{"compound": "AlP (space group F-43m) doped with 7.6×10²⁰ cm⁻³ Ge occupying 3.12% of the P sublattice", "system": "periodic array of neutral dopants, at the undoped r2SCAN lattice, site symmetry -43m, no spin-orbit coupling", "method": "r²SCAN", "remark": "not checked against measurements; another form is close in energy, and other methods may prefer it; its carriers are neither clearly free nor bound; the valence band edge is ill-defined", "mean energy of the majority-spin Ge p level in the valence band (above the valence band edge) [eV]": -0.04, "bottom of the majority-spin Ge p level in the valence band (above the valence band edge) [eV]": -0.23, "top of the majority-spin Ge p level in the valence band (above the valence band edge) [eV]": 0.14, "filling of the majority-spin Ge p level in the valence band [%]": 100, "share on Ge of the majority-spin Ge p level in the valence band [%]": 29}